Relaxed structures from a DFT study of Sc on Si's site at the Si core of the 30° Shockley partial in SiC (F-43m)

They can include metastable forms and reference structures, such as a clean host or a free molecule. Learned potentials proposed many of the starting structures, and made any amorphous part.

The defect in the dipole's cell (C288ScSi287, charge -1), relaxed in r2SCAN:
576
Lattice="16.4965 -15.1155 0.7512 15.6266 15.1155 -0.6638 0 0 12.3218" pbc="T T T"
C 9.608 7.228 -0.265
Si 20.343 5.343 -0.16
C 20.321 7.225 -0.168
Si 11.405 7.853 -0.181
Si 22.092 7.857 -0.224
C 11.424 9.744 -0.159
Si 13.272 2.824 -0.083
Si 18.618 2.827 -0.067
C 13.223 4.709 -0.135
C 18.571 4.713 -0.116
Si 15.004 5.336 -0.115
C 14.987 7.223 -0.128
Si 16.768 7.849 -0.124
C 16.773 9.736 -0.102
Si 13.218 10.373 -0.103
Si 18.549 10.361 -0.121
C 18.572 12.247 -0.071
Si 11.666 0.3 0.047
Si 16.929 0.309 0.044
C 16.85 2.196 -0.045
C 13.268 12.264 -0.034
Si 15.066 12.899 -0.016
C 9.973 -0.362 0.12
C 15.167 -0.32 0.058
C 20.454 -0.311 0.075
C 13.495 -2.835 0.171
Si 9.986 -2.252 0.232
Si 20.615 -2.197 0.197
C 22.515 -5.342 0.328
C 24.311 -2.758 0.341
Si 8.251 -4.816 0.368
Si 24.309 -4.676 0.395
C 8.272 -2.995 0.362
C 6.462 -5.391 0.455
Si 4.707 -2.233 0.548
Si 26.16 -2.179 0.639
C 4.74 -0.337 0.659
Si 3.054 0.319 0.744
C 31.688 -0.321 0.849
Si 24.7 0.539 0.789
C 26.383 -0.307 0.917
Si 29.926 0.318 0.901
C 3.242 2.211 0.914
Si 5.061 2.821 0.977
Si 26.53 2.893 1.13
C 5.1 4.713 1.062
C 26.55 4.768 1.162
Si 6.905 5.32 1.196
Si 8.707 7.875 1.248
C 7.37 -0.502 1.261
C 8.786 2.146 1.322
C 24.78 2.346 1.277
C 10.525 4.702 1.335
Si 22.993 5.389 1.297
C 22.979 7.261 1.304
Si 10.565 2.81 1.391
Si 21.271 2.84 1.41
C 15.903 4.71 1.434
C 21.232 4.728 1.374
Si 12.315 5.333 1.388
Si 17.679 5.337 1.423
C 12.306 7.222 1.371
C 17.657 7.222 1.412
Si 19.433 7.848 1.383
Si 14.093 7.851 1.409
C 14.109 9.74 1.433
C 19.43 9.73 1.401
Si 15.894 10.369 1.448
C 14.179 2.194 1.481
C 19.507 2.204 1.48
Si 15.951 2.824 1.483
C 15.939 12.258 1.507
Si 17.724 12.894 1.496
C 12.521 -0.325 1.626
C 17.82 -0.32 1.604
C 23.171 -0.285 1.559
Si 9.001 0.27 1.575
Si 14.276 0.309 1.592
Si 19.574 0.316 1.579
C 14.404 -12.901 1.689
Si 16.186 -12.273 1.669
C 16.233 -10.381 1.731
Si 18.018 -9.755 1.744
Si 16.214 -4.721 1.744
C 16.162 -2.836 1.697
Si 12.606 -2.21 1.712
Si 17.931 -2.204 1.695
Si 12.69 -9.737 1.774
C 12.69 -7.855 1.797
C 18.031 -7.864 1.768
Si 14.462 -7.232 1.767
Si 19.819 -7.237 1.805
C 14.441 -5.348 1.756
C 19.809 -5.346 1.788
Si 10.884 -4.735 1.819
Si 21.598 -4.705 1.837
C 10.852 -2.852 1.784
C 21.562 -2.816 1.776
Si 7.358 -2.303 1.842
Si 23.351 -2.135 1.806
C 23.415 -7.888 1.927
Si 9.132 -7.249 1.898
C 9.122 -5.378 1.911
C 25.216 -5.331 1.972
Si 5.575 -4.764 2.01
C 5.59 -2.892 2.038
Si 27.021 -4.721 2.118
Si 5.801 0.275 2.115
C 27.055 -2.827 2.195
Si 28.873 -2.205 2.263
C 2.2 -0.326 2.275
Si 0.453 0.315 2.321
C 28.997 -0.312 2.42
Si 27.224 0.339 2.488
C 5.992 2.155 2.507
C 27.378 2.23 2.643
Si 25.656 5.374 2.726
Si 7.818 2.746 2.785
Si 23.898 2.9 2.816
C 7.815 4.664 2.772
C 23.877 4.776 2.816
Si 9.607 5.322 2.848
C 9.609 7.229 2.815
C 13.219 4.705 2.946
Si 20.343 5.347 2.919
C 20.321 7.23 2.913
Si 11.405 7.855 2.896
Si 22.092 7.87 2.855
C 11.423 9.749 2.913
Si 22.249 0.336 3.046
C 11.481 2.184 2.974
C 16.853 2.198 3.037
C 22.157 2.222 2.951
Si 13.265 2.819 2.999
Si 18.619 2.83 3.012
C 18.572 4.716 2.965
Si 15.003 5.335 2.966
C 14.988 7.223 2.952
Si 16.769 7.851 2.956
C 16.779 9.739 2.977
Si 13.219 10.372 2.972
Si 18.559 10.366 2.958
C 13.267 12.261 3.037
C 18.604 12.258 3.006
C 15.183 -0.321 3.14
C 20.49 -0.306 3.125
Si 11.581 0.302 3.139
Si 16.936 0.311 3.125
Si 15.063 12.898 3.058
C 17.066 -12.903 3.197
Si 13.526 -12.268 3.248
Si 18.859 -12.274 3.212
Si 15.266 -2.206 3.224
C 9.788 -0.342 3.22
C 13.566 -10.375 3.301
C 18.908 -10.383 3.285
Si 20.702 -9.762 3.342
Si 15.344 -9.75 3.28
C 15.353 -7.861 3.303
Si 11.798 -7.239 3.349
Si 17.133 -7.234 3.305
C 11.782 -5.359 3.343
C 17.117 -5.347 3.293
Si 13.548 -4.725 3.297
Si 18.899 -4.718 3.31
C 13.505 -2.841 3.251
C 18.849 -2.832 3.258
Si 9.941 -2.219 3.317
Si 20.627 -2.188 3.271
C 10.029 -7.871 3.41
C 20.72 -7.866 3.36
Si 22.515 -7.238 3.438
C 22.518 -5.333 3.408
C 24.319 -2.761 3.428
C 6.452 -5.37 3.537
Si 8.215 -4.736 3.454
Si 24.314 -4.677 3.477
C 8.178 -2.817 3.454
Si 4.769 -2.242 3.623
Si 26.148 -2.171 3.731
C 4.954 -0.348 3.714
Si 3.155 0.304 3.804
C 31.668 -0.322 3.917
C 26.302 -0.283 4.024
Si 29.918 0.319 3.961
C 3.267 2.2 3.986
Si 5.076 2.812 4.049
C 5.107 4.71 4.134
Si 26.524 2.891 4.213
C 24.751 2.347 4.349
C 26.544 4.765 4.25
Si 6.908 5.321 4.272
Si 8.709 7.876 4.328
C 8.752 2.127 4.422
C 10.518 4.693 4.418
Si 22.993 5.387 4.366
C 12.304 7.22 4.448
C 22.98 7.257 4.374
Si 10.552 2.797 4.478
Si 21.273 2.844 4.492
C 15.902 4.711 4.514
C 21.233 4.728 4.453
Si 12.311 5.329 4.468
Si 17.677 5.339 4.503
C 17.656 7.223 4.493
Si 14.093 7.85 4.488
Si 19.43 7.848 4.463
C 14.108 9.74 4.51
C 19.427 9.729 4.485
Si 15.894 10.369 4.526
C 23.084 -0.308 4.604
C 14.179 2.195 4.559
C 19.514 2.205 4.56
Si 15.95 2.826 4.562
C 15.941 12.259 4.579
Si 17.727 12.896 4.566
Si 16.185 -12.269 4.748
C 12.525 -0.328 4.673
C 17.839 -0.317 4.681
Si 14.276 0.309 4.652
Si 19.599 0.32 4.65
Si 24.728 0.527 4.674
C 14.403 -12.9 4.765
C 16.231 -10.379 4.81
Si 18.016 -9.751 4.824
C 18.03 -7.861 4.849
Si 14.462 -7.232 4.849
C 14.443 -5.347 4.839
Si 16.217 -4.719 4.826
C 10.852 -2.858 4.839
C 16.168 -2.834 4.779
Si 12.605 -2.213 4.778
Si 17.939 -2.202 4.776
Si 8.928 0.262 4.827
Si 12.689 -9.738 4.859
C 12.688 -7.856 4.88
Si 19.819 -7.235 4.886
C 19.809 -5.345 4.869
Si 10.885 -4.739 4.885
Si 21.597 -4.71 4.919
C 21.554 -2.822 4.859
Si 23.334 -2.158 4.881
C 23.417 -7.885 5.005
Si 9.133 -7.252 4.957
C 9.122 -5.383 4.956
C 25.221 -5.33 5.053
Si 5.571 -4.766 5.102
Si 7.336 -2.296 5.104
Si 27.028 -4.725 5.194
C 5.577 -2.898 5.151
C 27.071 -2.834 5.264
Si 28.89 -2.215 5.338
C 2.214 -0.323 5.316
Si 0.463 0.317 5.371
Si 5.724 0.292 5.368
C 29.044 -0.321 5.484
Si 27.308 0.324 5.569
C 5.959 2.179 5.605
C 7.342 -0.489 5.684
C 27.386 2.225 5.719
Si 25.658 5.392 5.813
Si 7.798 2.761 5.876
Si 23.893 2.952 5.916
C 7.809 4.673 5.854
C 23.874 4.807 5.899
Si 9.605 5.324 5.929
C 9.609 7.229 5.895
Si 22.089 7.863 5.931
C 22.165 2.229 6.039
C 13.223 4.71 6.026
C 18.569 4.715 6.044
Si 15.004 5.337 6.046
Si 20.34 5.345 6
C 14.986 7.224 6.033
C 20.319 7.226 5.992
Si 11.406 7.853 5.975
Si 16.767 7.85 6.037
C 11.427 9.743 5.991
Si 18.548 10.362 6.039
C 11.498 2.186 6.052
C 16.849 2.197 6.115
Si 13.271 2.825 6.077
Si 18.616 2.831 6.091
C 16.772 9.737 6.059
Si 13.222 10.371 6.053
C 18.571 12.248 6.089
C 13.276 12.261 6.117
Si 15.075 12.899 6.137
C 15.165 -0.319 6.216
C 20.489 -0.307 6.222
Si 11.665 0.301 6.208
Si 16.926 0.311 6.198
Si 22.231 0.34 6.152
C 17.072 -12.902 6.269
Si 13.535 -12.265 6.326
Si 18.865 -12.274 6.285
C 13.495 -2.835 6.331
C 18.853 -2.831 6.34
Si 15.26 -2.205 6.303
C 9.973 -0.362 6.28
C 13.57 -10.374 6.381
C 18.911 -10.382 6.359
Si 20.706 -9.765 6.418
Si 15.347 -9.749 6.361
C 15.355 -7.86 6.384
C 20.723 -7.866 6.439
Si 11.796 -7.23 6.431
Si 17.135 -7.233 6.386
C 11.774 -5.349 6.424
C 17.119 -5.346 6.374
Si 13.543 -4.72 6.378
Si 18.901 -4.717 6.393
Si 9.986 -2.252 6.393
Si 20.63 -2.192 6.362
C 10.022 -7.849 6.491
Si 22.518 -7.237 6.518
C 22.522 -5.328 6.488
Si 8.25 -4.815 6.528
C 8.271 -2.994 6.523
C 24.332 -2.747 6.505
C 6.46 -5.388 6.613
Si 24.32 -4.674 6.557
Si 4.707 -2.233 6.709
Si 26.19 -2.188 6.811
C 4.74 -0.336 6.819
Si 3.054 0.32 6.902
C 31.709 -0.321 6.99
Si 29.959 0.321 7.037
Si 24.794 0.531 7.043
C 26.448 -0.32 7.114
C 3.242 2.212 7.073
Si 5.061 2.822 7.137
C 5.1 4.714 7.222
Si 26.55 2.901 7.302
C 26.553 4.773 7.327
C 7.369 -0.501 7.422
C 24.788 2.35 7.435
Si 6.905 5.32 7.356
Si 8.708 7.875 7.41
C 8.786 2.146 7.483
C 10.525 4.702 7.496
C 21.231 4.731 7.533
Si 12.314 5.334 7.549
Si 22.986 5.408 7.451
C 12.305 7.223 7.531
C 22.976 7.272 7.456
Si 19.432 7.849 7.544
C 14.178 2.195 7.642
C 19.507 2.207 7.637
Si 10.565 2.811 7.552
Si 15.951 2.825 7.644
Si 21.269 2.845 7.582
C 15.902 4.711 7.595
Si 17.678 5.339 7.585
C 17.657 7.223 7.573
Si 14.093 7.852 7.57
C 14.107 9.741 7.594
C 19.43 9.731 7.562
Si 15.893 10.37 7.609
C 17.815 -0.32 7.749
C 23.214 -0.266 7.736
Si 9 0.27 7.736
Si 19.561 0.32 7.725
C 15.938 12.26 7.667
Si 17.723 12.895 7.657
C 14.415 -12.897 7.84
Si 16.193 -12.27 7.826
C 12.521 -0.324 7.786
Si 14.276 0.31 7.751
C 16.237 -10.379 7.89
Si 18.021 -9.753 7.904
Si 12.695 -9.733 7.939
C 18.034 -7.861 7.929
Si 14.464 -7.23 7.928
C 14.442 -5.346 7.917
C 19.813 -5.342 7.95
Si 16.215 -4.72 7.905
C 10.852 -2.851 7.944
C 16.164 -2.835 7.855
C 21.573 -2.806 7.942
Si 12.606 -2.209 7.872
Si 17.932 -2.204 7.855
C 12.691 -7.852 7.958
Si 19.822 -7.235 7.967
Si 10.885 -4.733 7.979
Si 21.604 -4.702 8.003
Si 7.358 -2.303 8.003
Si 23.37 -2.144 7.98
C 23.416 -7.887 8.086
Si 9.133 -7.244 8.058
C 9.122 -5.375 8.071
C 25.22 -5.33 8.135
Si 5.574 -4.763 8.17
C 5.589 -2.89 8.199
Si 27.032 -4.736 8.274
C 27.083 -2.86 8.341
Si 5.799 0.274 8.276
Si 28.897 -2.207 8.419
C 2.202 -0.326 8.435
C 29.093 -0.316 8.548
Si 0.456 0.316 8.48
Si 27.348 0.315 8.649
C 5.991 2.154 8.668
C 27.403 2.229 8.8
Si 7.817 2.746 8.946
C 7.814 4.664 8.933
Si 25.663 5.389 8.894
Si 23.899 2.958 8.988
C 23.869 4.818 8.958
Si 9.607 5.322 9.009
C 9.608 7.227 8.976
Si 22.092 7.872 9.016
C 11.482 2.184 9.134
C 22.162 2.219 9.118
C 13.219 4.707 9.107
C 18.572 4.715 9.125
Si 15.002 5.336 9.128
Si 20.343 5.348 9.083
C 14.987 7.224 9.114
C 20.322 7.231 9.073
Si 11.405 7.852 9.059
Si 16.769 7.852 9.118
C 11.423 9.743 9.078
C 16.777 9.741 9.139
Si 13.217 10.372 9.137
Si 18.558 10.367 9.12
Si 22.17 0.316 9.223
C 16.853 2.197 9.196
Si 13.265 2.819 9.16
Si 18.618 2.83 9.175
C 13.267 12.263 9.204
C 18.602 12.259 9.169
Si 15.063 12.899 9.223
C 15.183 -0.321 9.298
C 20.434 -0.313 9.264
Si 11.582 0.303 9.3
Si 16.936 0.31 9.282
C 17.068 -12.903 9.357
Si 13.541 -12.263 9.408
Si 18.86 -12.274 9.372
C 18.908 -10.384 9.445
Si 15.35 -9.748 9.441
C 13.506 -2.839 9.411
C 18.842 -2.837 9.417
Si 15.266 -2.206 9.384
Si 20.621 -2.198 9.444
C 9.789 -0.342 9.381
C 13.577 -10.37 9.461
Si 20.703 -9.763 9.502
C 15.355 -7.859 9.464
C 20.721 -7.868 9.521
Si 11.802 -7.233 9.512
Si 17.134 -7.235 9.466
C 11.783 -5.354 9.504
C 17.115 -5.349 9.453
Si 13.549 -4.722 9.458
Si 18.895 -4.723 9.473
Si 9.942 -2.219 9.478
C 10.031 -7.859 9.569
Si 22.516 -7.239 9.598
C 22.52 -5.334 9.57
Si 8.216 -4.734 9.615
Si 24.319 -4.672 9.641
C 8.178 -2.816 9.615
C 24.333 -2.744 9.594
C 6.453 -5.369 9.697
Si 4.768 -2.242 9.786
Si 26.226 -2.188 9.886
C 4.951 -0.349 9.877
Si 3.15 0.303 9.968
C 26.596 -0.399 10.128
C 31.683 -0.323 10.085
Si 29.938 0.316 10.131
C 3.264 2.198 10.149
Si 5.074 2.81 10.211
C 5.105 4.708 10.296
Sc 24.683 0.45 10.357
Si 26.537 2.92 10.372
C 26.572 4.797 10.407
Si 6.906 5.319 10.433
C 24.78 2.518 10.493
Si 22.996 5.39 10.537
C 22.98 7.261 10.536
Si 8.707 7.874 10.489
C 8.751 2.127 10.583
Si 10.552 2.797 10.639
C 10.518 4.693 10.579
C 21.234 4.729 10.613
Si 12.311 5.329 10.631
C 12.303 7.22 10.613
Si 19.432 7.848 10.625
C 19.428 9.728 10.646
C 14.18 2.195 10.719
C 19.51 2.203 10.72
Si 15.952 2.824 10.723
Si 21.274 2.841 10.665
C 15.903 4.71 10.675
Si 17.678 5.338 10.665
C 17.657 7.222 10.653
Si 14.092 7.851 10.651
C 14.106 9.741 10.675
Si 15.892 10.37 10.689
C 15.937 12.26 10.745
Si 17.724 12.896 10.73
C 22.857 -0.425 10.772
C 12.528 -0.327 10.834
C 17.827 -0.32 10.84
Si 14.279 0.308 10.814
Si 19.584 0.315 10.823
C 14.41 -12.901 10.928
Si 16.186 -12.271 10.91
C 16.164 -2.835 10.939
Si 12.606 -2.212 10.939
Si 17.934 -2.205 10.937
C 16.233 -10.381 10.972
Si 18.015 -9.755 10.986
Si 12.702 -9.723 11.019
C 18.026 -7.869 11.01
C 12.698 -7.843 11.041
Si 14.467 -7.226 11.01
Si 19.812 -7.246 11.047
C 19.794 -5.366 11.029
C 14.444 -5.343 11
Si 10.886 -4.737 11.046
Si 16.216 -4.719 10.986
C 10.852 -2.856 11
C 21.518 -2.877 11.025
Si 23.283 -2.177 11.042
Si 8.929 0.262 10.988
Si 9.134 -7.249 11.12
C 9.123 -5.38 11.117
Si 21.578 -4.736 11.084
C 23.416 -7.889 11.166
C 25.217 -5.334 11.216
Si 5.572 -4.768 11.264
C 5.577 -2.9 11.312
Si 7.336 -2.296 11.265
Si 27.025 -4.735 11.365
C 27.072 -2.86 11.448
Si 28.882 -2.209 11.507
C 2.209 -0.323 11.484
Si 0.455 0.315 11.545
Si 5.723 0.291 11.53
C 29.061 -0.318 11.667
Si 27.308 0.314 11.709
C 7.342 -0.49 11.845
C 5.958 2.178 11.767
C 27.388 2.225 11.876
Si 7.798 2.76 12.037
C 7.808 4.672 12.015
Si 25.654 5.39 11.969
Si 23.908 2.919 12.059
C 23.869 4.805 12.069
Si 9.605 5.324 12.09
C 11.499 2.186 12.213
C 22.159 2.22 12.195
Si 22.224 0.313 12.302
C 17.068 -12.904 12.435
Si 18.862 -12.276 12.449
Si 13.53 -12.267 12.488
C 13.574 -10.374 12.543
C 18.908 -10.386 12.521
Si 15.348 -9.75 12.522
C 15.354 -7.861 12.545
Si 17.133 -7.237 12.547
C 17.114 -5.35 12.535
Si 13.544 -4.72 12.539
C 18.839 -2.838 12.502
Si 15.26 -2.205 12.465
Si 20.704 -9.768 12.58
C 20.72 -7.873 12.601
Si 11.796 -7.23 12.591
C 11.774 -5.348 12.586
Si 18.894 -4.723 12.552
C 10.022 -7.847 12.652
Si 22.515 -7.244 12.68
